| formula | space group | method | remark | result |
|---|---|---|---|---|
| NaHg2GaS4 | I-42m, No. 121 | DFT (r2SCAN) | - | m_h* (harmonic average over directions) 0.401 m0 |
| Rb2PoBr6 | I4/m, No. 87 | LAK | - | m_h* (harmonic average over directions) 1.426 m0 |
| K3Na3O2S | Cm, No. 8 | DFT-LDA | doubtful | m_h* (harmonic average over directions) 6.548 m0 |
| NaIrTe2 | P6_3/mmc, No. 194 | DFT (r2SCAN) | - | m_h* (harmonic average over directions) 0.574 m0 |
| MgGa2HfO6 | R3 | r2SCAN+D3(BJ) | doubtful | m_h* (harmonic average over directions) 2.326 m0 |
| ScInTe3 | Cmc2_1, No. 36 | rVV10 | doubtful: the gap is so narrow that the bands may be inverted | m_h* (harmonic average over directions) 0.341 m0 |
| Ga2Al2TeSe5 | Cm, No. 8 | r2SCAN+D3(BJ) | - | m_h* (harmonic average over directions) 0.362 m0; Γ-point frequency of the computational cell's topmost phonon branch 333.4 cm⁻¹; enthalpy of mixing ΔH_mix from the Cmc21 end members GaAlSe3 and GaAlTe3 22.89 meV/atom |
| Mg4ZnSe5 | R3m, No. 160 | BLYP | - | m_h* (harmonic average over directions) 0.470 m0 |